Task: estimate the DFT-PBEsol result for In4Sb3As (P-43m).
Answer: mixing energy relative to InAs and InSb in the F-43m structure 14.84 meV per atom

Q: What does HSEsol give for In2SbAs (P-4m2) (remark: doubtful: it includes the strain energy of another functional's geometry)?
A: The mixing energy relative to InAs and InSb in the F-43m structure is 23.72 meV per atom.